{"compound": "YIrGa6", "space_group": "P4/mmm", "method": "DFT (r2SCAN)", "R(450 nm) [%]": 55, "R(550 nm) [%]": 59, "R(633 nm) [%]": 58, "R(650 nm) [%]": 57}